Crystal	System	Functional	Remark	O 1s XPS binding energy shift (initial-state approximation) referenced to the mean of all O sites in the defect-free film [eV]	Initial-state ΔBE(O 1s) vs. the same atom without the defect [eV]
amorphous form of InGaZnO₄	O atom (bonded to 1 In, 1 Ga and 1 Zn; to 1 In, 2 Ga and 1 Zn without the defect; 2.74 Å from the defect) at an O vacancy (charge +2; the missing O was bonded to 1 Ga and 2 Zn; nearest metals Zn at 2.0 Å, Zn at 2.0 Å, Ga at 2.6 Å, Ga at 2.9 Å and In at 3.7 Å)	DFT-r2SCAN	not checked against measurements; a learned potential made the glass; includes a lasting rearrangement of the glass; without the cell's charged background, about 0.2 eV higher per unit of positive charge; with the core hole its sign may differ	0.00	-0.34